Simulation summary

Pt3Rh in Pm-3m (at 2 GPa) was studied in GGA-PBEsol, where its volume equals 15 Å³ per atom.